First-principles data

Calculations on the (100) surface of FrAuSe [Cmcm] (7.3 Å film) with HSE yield a mean nearest-neighbour distance of 2.837 angstrom, a height difference between the highest and lowest nuclei in the film of 3.753 angstrom and a shortest interatomic contact of 2.441 angstrom. With r²SCAN, we obtain for Ni₃Ga₂Al(110) [#123] (thickness t = 4.0 Å) a mean nearest-neighbour distance of 2.462 angstrom, a height difference between the highest and lowest nuclei in the film of 2.350 angstrom and a shortest interatomic contact of 2.436 angstrom. With r²SCAN, we obtain for the (110) surface of V2MoMn [F-43m] (8.3 Å film) a mean nearest-neighbour distance of 2.466 angstrom, a height difference between the highest and lowest nuclei in the film of 6.310 angstrom and a shortest interatomic contact of 2.369 angstrom. Calculations on Sr₂Sn₂Bi(110) [#65] (thickness t = 13.1 Å) with r²SCAN yield a mean nearest-neighbour distance of 3.148 angstrom, a height difference between the highest and lowest nuclei in the film of 11.33 angstrom and a shortest interatomic contact of 2.807 angstrom. Calculations on Ru₂Rh₂NiAl₅(110) [#99] (thickness t = 6.3 Å) with r²SCAN yield a mean nearest-neighbour distance of 2.514 angstrom, a height difference between the highest and lowest nuclei in the film of 4.242 angstrom and a shortest interatomic contact of 2.391 angstrom. With r²SCAN, we obtain for AgIn₂AsSe₂(100) [#119] (thickness t = 4.3 Å) a mean nearest-neighbour distance of 2.546 angstrom, a height difference between the highest and lowest nuclei in the film of 3.981 angstrom and a shortest interatomic contact of 2.489 angstrom. Calculations on a (010) film of HfIn2 (about 14 Å thick, with Cd for the outermost In) with GGA-PBEsol yield a mean nearest-neighbour distance of 2.986 angstrom, an out-of-plane distance between the outermost atoms of 11.66 angstrom and a nearest-neighbour distance from a substitution site to the rest of the slab of 3.115 angstrom. With r²SCAN, we obtain for Zr₂InAl(100) [#119] (thickness t = 8.3 Å) a mean nearest-neighbour distance of 2.894 angstrom, a height difference between the highest and lowest nuclei in the film of 6.648 angstrom and a shortest interatomic contact of 2.833 angstrom. Calculations on Ru₂CuAl₃(010) [#65] (thickness t = 6.2 Å) with r²SCAN yield a mean nearest-neighbour distance of 2.525 angstrom, a height difference between the highest and lowest nuclei in the film of 4.473 angstrom and a shortest interatomic contact of 2.473 angstrom. Calculations on Cu₂ZnCl₄(101) [#121] (thickness t = 9.5 Å) with HSE yield a mean nearest-neighbour distance of 2.273 angstrom, a height difference between the highest and lowest nuclei in the film of 8.555 angstrom and a shortest interatomic contact of 2.229 angstrom. With GGA-PBEsol, we obtain for a (100) film of RuRh8 (about 8 Å thick ({110} on the underlying cubic axes), with Co for the outermost Rh) a mean nearest-neighbour distance of 2.460 angstrom, an out-of-plane distance between the outermost atoms of 6.187 angstrom and a nearest-neighbour distance from a substitution site to the rest of the slab of 2.429 angstrom. With r²SCAN, we obtain for Cu₂AlTeSe₂(110) [#36] (thickness t = 11.9 Å) a mean nearest-neighbour distance of 2.395 angstrom, a height difference between the highest and lowest nuclei in the film of 10.61 angstrom and a shortest interatomic contact of 2.301 angstrom. With r²SCAN, we obtain for V₃Mo₂Cr₄(10-10) [#164] (thickness t = 7.2 Å) a mean nearest-neighbour distance of 2.393 angstrom, a height difference between the highest and lowest nuclei in the film of 5.815 angstrom and a shortest interatomic contact of 2.314 angstrom. Calculations on NiAuIn₂(11-20) [#164] (thickness t = 8.3 Å) with r²SCAN yield a mean nearest-neighbour distance of 2.581 angstrom, a height difference between the highest and lowest nuclei in the film of 6.156 angstrom and a shortest interatomic contact of 2.557 angstrom. With GGA-PBEsol, we obtain for a slab model of the (11-20) surface of KCuTe (about 11 Å thick, orientation given in the ordered crystal's axes, with cesium in place of the outermost potassium) a mean nearest-neighbour distance of 2.778 angstrom, an out-of-plane distance between the outermost atoms of 9.793 angstrom and a nearest-neighbour distance from a substitution site to the rest of the slab of 3.697 angstrom. Calculations on MgZnSe₂(010) [#26] (thickness t = 21.3 Å) with HSE yield a mean nearest-neighbour distance of 2.488 angstrom, a height difference between the highest and lowest nuclei in the film of 19.41 angstrom and a shortest interatomic contact of 2.459 angstrom. Calculations on Cd₂Hg₂STe₃(010) [#8] (thickness t = 9.0 Å) with r²SCAN yield a mean nearest-neighbour distance of 2.645 angstrom, a height difference between the highest and lowest nuclei in the film of 7.495 angstrom and a shortest interatomic contact of 2.487 angstrom. With r²SCAN, we obtain for Zr₆C₂N(001) [#136] (thickness t = 10.0 Å) a mean nearest-neighbour distance of 2.226 angstrom, a height difference between the highest and lowest nuclei in the film of 8.191 angstrom and a shortest interatomic contact of 2.126 angstrom. Calculations on SrLaGaO₄(100) [#107] (thickness t = 5.8 Å) with HSE yield a mean nearest-neighbour distance of 2.063 angstrom, a height difference between the highest and lowest nuclei in the film of 4.160 angstrom and a shortest interatomic contact of 1.888 angstrom. Calculations on the (010) surface of NiCu4Al2 [Cm] (5.4 Å film) with r²SCAN yield a mean nearest-neighbour distance of 2.450 angstrom, a height difference between the highest and lowest nuclei in the film of 3.663 angstrom and a shortest interatomic contact of 2.367 angstrom. With GGA-PBEsol, we obtain for a (001) film of ZrGa2Al3 (about 12 Å thick (on the ordered crystal's own axes), with In for the outermost Al) a mean nearest-neighbour distance of 2.674 angstrom, an out-of-plane distance between the outermost atoms of 10.79 angstrom and a nearest-neighbour distance from a substitution site to the rest of the slab of 2.769 angstrom. With GGA-PBEsol, we obtain for a slab model of the (110) surface of Sc₃RuAg₂ (about 9 Å thick, orientation given in the ordered crystal's axes, with copper in place of the outermost silver) a mean nearest-neighbour distance of 2.687 angstrom, an out-of-plane distance between the outermost atoms of 6.850 angstrom and a nearest-neighbour distance from a substitution site to the rest of the slab of 2.627 angstrom. With r²SCAN, we obtain for Rh₂Pt₅(001) [#12] (thickness t = 6.1 Å) a mean nearest-neighbour distance of 2.642 angstrom, a height difference between the highest and lowest nuclei in the film of 4.887 angstrom and a shortest interatomic contact of 2.592 angstrom. Calculations on PdNi₂(0001) [#164] (thickness t = 12.4 Å) with r²SCAN yield a mean nearest-neighbour distance of 2.492 angstrom, a height difference between the highest and lowest nuclei in the film of 10.02 angstrom and a shortest interatomic contact of 2.440 angstrom. Calculations on Ta₅W₆Mo(001) [#71] (thickness t = 13.5 Å) with r²SCAN yield a mean nearest-neighbour distance of 2.737 angstrom, a height difference between the highest and lowest nuclei in the film of 11.33 angstrom and a shortest interatomic contact of 2.680 angstrom. With r²SCAN, we obtain for the (10-11) surface of Pt4Cu [R-3m] (7.1 Å film) a mean nearest-neighbour distance of 2.609 angstrom, a height difference between the highest and lowest nuclei in the film of 6.442 angstrom and a shortest interatomic contact of 2.553 angstrom. Calculations on the (001) surface of TiCoAl [Cmcm] (4.0 Å film) with r²SCAN yield a mean nearest-neighbour distance of 2.268 angstrom, a height difference between the highest and lowest nuclei in the film of 2.153 angstrom and a shortest interatomic contact of 2.213 angstrom. Calculations on BaSrMgIn(110) [#216] (thickness t = 5.8 Å) with r²SCAN yield a mean nearest-neighbour distance of 3.301 angstrom, a height difference between the highest and lowest nuclei in the film of 4.197 angstrom and a shortest interatomic contact of 3.205 angstrom. Calculations on Nb₂BAs(11-20) [#194] (thickness t = 6.7 Å) with r²SCAN yield a mean nearest-neighbour distance of 2.306 angstrom, a height difference between the highest and lowest nuclei in the film of 5.584 angstrom and a shortest interatomic contact of 2.193 angstrom. Calculations on a slab model of the (100) surface of Pd₇In (thickness ~8 Å, Cd replacing the outermost In atoms) with GGA-PBEsol yield a mean nearest-neighbour distance of 2.722 angstrom, an out-of-plane distance between the outermost atoms of 6.208 angstrom and a nearest-neighbour distance from a substitution site to the rest of the slab of 2.824 angstrom. With r²SCAN, we obtain for the (100) surface of Pd3Au [I4/mmm] (5.9 Å film) a mean nearest-neighbour distance of 2.777 angstrom, a height difference between the highest and lowest nuclei in the film of 4.023 angstrom and a shortest interatomic contact of 2.765 angstrom. With HSE, we obtain for Li₃CuCl₄(11-20) [#160] (thickness t = 7.6 Å) a mean nearest-neighbour distance of 2.286 angstrom, a height difference between the highest and lowest nuclei in the film of 5.989 angstrom and a shortest interatomic contact of 2.252 angstrom.